{"compound": "LiKSTe₄", "space_group": "I-4", "method": "r2SCAN", "direction-averaged hole mass mh (harmonic mean) [m_e]": 0.870}
{"compound": "Ba₂ZrS₂Se₂", "space_group": "I4/mmm", "method": "PBEsol", "remark": "doubtful: the gap is so narrow that the bands may be inverted", "direction-averaged hole mass mh (harmonic mean) [m_e]": 0.511}
{"compound": "barium hexafluorohafnate (BaHfF₆)", "space_group": "R-3m", "method": "r2SCAN", "remark": "doubtful", "direction-averaged hole mass mh (harmonic mean) [m_e]": 3.254}
{"compound": "CsNaCdO2", "space_group": "C2/m", "method": "r2SCAN", "direction-averaged hole mass mh (harmonic mean) [m_e]": 1.527}
{"compound": "Cd₃In₂GaP₃Se₃", "space_group": "Cm", "method": "PBEsol", "direction-averaged hole mass mh (harmonic mean) [m_e]": 0.126, "arithmetic mean of the Voigt and Reuss shear moduli [GPa]": 25.33, "Hill-averaged Young's modulus [GPa]": 66.75, "highest zone-center phonon frequency of the computed cell [cm^-1]": 343.8, "mixing enthalpy with respect to R3m CdInPSe and R3m CdGaPSe [meV atom⁻¹]": -2.749, "Hill-averaged Poisson ratio": 0.318}
{"compound": "InAl₄As₄Bi", "space_group": "R3m", "method": "r2SCAN", "direction-averaged hole mass mh (harmonic mean) [m_e]": 0.170}
{"compound": "BeInAlS₄ (beryllium indium aluminum sulfide)", "space_group": "I-4", "method": "LDA", "direction-averaged hole mass mh (harmonic mean) [m_e]": 0.545}
{"compound": "AgAuBi₂O₄ (silver gold bismuth oxide)", "space_group": "C2/m", "method": "PBEsol", "direction-averaged hole mass mh (harmonic mean) [m_e]": 1.487, "arithmetic mean of the Voigt and Reuss shear moduli [GPa]": 19.21, "Hill-averaged Young's modulus [GPa]": 52.47, "highest zone-center phonon frequency of the computed cell [cm^-1]": 640.6, "mixing enthalpy with respect to C2/m AuBiO₂ and C2/m AgBiO₂ [meV atom⁻¹]": -5.771, "Hill-averaged Poisson ratio": 0.365}
{"compound": "MgGa₂SnN₄ (magnesium gallium tin nitride)", "space_group": "I-42m", "method": "PBEsol", "direction-averaged hole mass mh (harmonic mean) [m_e]": 0.354, "arithmetic mean of the Voigt and Reuss shear moduli [GPa]": 77.64, "Hill-averaged Young's modulus [GPa]": 199.8, "single-crystal elastic constant C11 [GPa]": 209.2, "single-crystal elastic constant C12 [GPa]": 126.6}
{"compound": "RbKSeS", "space_group": "P3m1", "method": "rMS-RPBEl", "direction-averaged hole mass mh (harmonic mean) [m_e]": 2.654}
{"compound": "BaSrI₂Cl₂", "space_group": "R3m", "method": "HSE12", "direction-averaged hole mass mh (harmonic mean) [m_e]": 1.073, "highest zone-center phonon frequency of the computed cell [cm^-1]": 149.5}
{"compound": "cesium metaniobate (CsNbO₃)", "space_group": "R3m", "method": "rSCAN", "remark": "doubtful", "direction-averaged hole mass mh (harmonic mean) [m_e]": 2.439}
{"compound": "Cs₂Sr₂BiAs (cesium strontium bismuth arsenide)", "space_group": "P4mm", "method": "PBEsol", "remark": "doubtful", "direction-averaged hole mass mh (harmonic mean) [m_e]": 0.784}
{"compound": "Sr₆STeSe₄", "space_group": "C2/m", "method": "PBEsol", "direction-averaged hole mass mh (harmonic mean) [m_e]": 0.413, "arithmetic mean of the Voigt and Reuss shear moduli [GPa]": 28.32, "Hill-averaged Young's modulus [GPa]": 70.04, "Hill-averaged Poisson ratio": 0.236, "longitudinal wave speed cL in a polycrystal [km s⁻¹]": 4.231}
{"compound": "MgCdZn₂Te₂S₂", "space_group": "P2", "method": "r2SCAN+D3(BJ)", "direction-averaged hole mass mh (harmonic mean) [m_e]": 0.352, "highest zone-center phonon frequency of the computed cell [cm^-1]": 328.1}
{"compound": "SrGeP₂", "space_group": "I-42d", "method": "GLLB-SC", "direction-averaged hole mass mh (harmonic mean) [m_e]": 0.393}
{"compound": "magnesium boronitride (Mg₃BN₃)", "space_group": "P4/mmm", "method": "LDA", "remark": "doubtful: the gap is so narrow that the bands may be inverted", "direction-averaged hole mass mh (harmonic mean) [m_e]": 0.989}
{"compound": "SrCaPb2TeSeS2", "space_group": "Pm", "method": "r2SCAN-L", "direction-averaged hole mass mh (harmonic mean) [m_e]": 0.424, "mixing enthalpy with respect to Pm SrCaPb₂TeS₃ and Pm SrCaPb₂TeSe₃ [meV atom⁻¹]": -8.929}
{"compound": "SrCaMgAsSb", "space_group": "Cmc2₁", "method": "GLLB-SC", "direction-averaged hole mass mh (harmonic mean) [m_e]": 0.635}
{"compound": "Fr₂Na₃I₂Cl₃", "space_group": "Cm", "method": "HLE17", "remark": "doubtful", "direction-averaged hole mass mh (harmonic mean) [m_e]": 2.245}
{"compound": "Cu₂TlAlSeS₃", "space_group": "P1", "method": "HSE06", "direction-averaged hole mass mh (harmonic mean) [m_e]": 0.394, "mixing enthalpy with respect to I-4 Cu₂TlAlSe₄ and I-4 Cu₂TlAlS₄ [meV atom⁻¹]": 3.438}
{"compound": "AuInTe2", "space_group": "P1", "method": "r2SCAN+SOC", "remark": "doubtful", "direction-averaged hole mass mh (harmonic mean) [m_e]": 1.031}
{"compound": "Sn2GeSiO8", "space_group": "Cmm2", "method": "PBEsol", "direction-averaged hole mass mh (harmonic mean) [m_e]": 1.480, "arithmetic mean of the Voigt and Reuss shear moduli [GPa]": 116.7, "Hill-averaged Young's modulus [GPa]": 296.9, "Hill-averaged Poisson ratio": 0.272, "longitudinal wave speed cL in a polycrystal [km s⁻¹]": 7.724}
{"compound": "K₂BaCdBiSb", "space_group": "I2₁2₁2₁", "method": "HSE06", "remark": "doubtful", "direction-averaged hole mass mh (harmonic mean) [m_e]": 1.562}
{"compound": "RbMgP₃O₆", "space_group": "R3", "method": "PBEsol+D3", "direction-averaged hole mass mh (harmonic mean) [m_e]": 2.067}
{"compound": "NaAgPtCl6", "space_group": "P312", "method": "r2SCAN", "remark": "doubtful", "direction-averaged hole mass mh (harmonic mean) [m_e]": 2.279}
{"compound": "LiIrTe₂ (lithium iridium telluride)", "space_group": "R-3m", "method": "PBEsol", "direction-averaged hole mass mh (harmonic mean) [m_e]": 0.464, "arithmetic mean of the Voigt and Reuss shear moduli [GPa]": 22.23, "Hill-averaged Young's modulus [GPa]": 57.51, "single-crystal elastic constant C11 [GPa]": 125.6, "single-crystal elastic constant C12 [GPa]": 47.79}
{"compound": "Cd₂GeSiN₄", "space_group": "I-4", "method": "LDA", "direction-averaged hole mass mh (harmonic mean) [m_e]": 1.008}
{"compound": "CaSnSb₂O₈", "space_group": "Cmmm", "method": "r2SCAN", "direction-averaged hole mass mh (harmonic mean) [m_e]": 1.673}
{"compound": "Cs₂CaClI₃", "space_group": "Immm", "method": "MS2", "remark": "doubtful", "direction-averaged hole mass mh (harmonic mean) [m_e]": 1.672}
{"compound": "Cs5H4F", "space_group": "C2/m", "method": "HISS", "remark": "doubtful", "direction-averaged hole mass mh (harmonic mean) [m_e]": 1.271}
{"compound": "SnGeSSe₃", "space_group": "P3m1", "method": "SCAN", "remark": "doubtful: the gap is so narrow that the bands may be inverted", "direction-averaged hole mass mh (harmonic mean) [m_e]": 0.432}